* TiW3Te6S2, two-dimensional (2D) nanosheet: GGA-PBEsol (remark: doubtful) work function 4.77 eV